DFT results

At the r2SCAN molecular dynamics level, the recoil ejection of SiBr from the surface of initially clean asymmetric-dimer Si(100)-p(2×2) with Br added to a coverage of 6.8 × 10¹⁴ atoms/cm² (kick along the outward normal to the group SiBr as a whole, which has 3 Si-Si bonds to the surface and whose Si lies 2.10 Å below the highest atom, 1.18 nm² cell at 0 K, one trajectory after a recoil of 16.57 eV) shows a vertical displacement of SiBr at 9.59 fs of 0.52 Å, a vertical displacement of SiBr at 19.66 fs of 1.03 Å, a vertical displacement of SiBr at 30.09 fs of 1.52 Å, a vertical displacement of SiBr at 42.84 fs of 2.07 Å, a vertical displacement of SiBr at 54.34 fs of 2.54 Å and a vertical displacement of SiBr at 66.46 fs of 3.02 Å.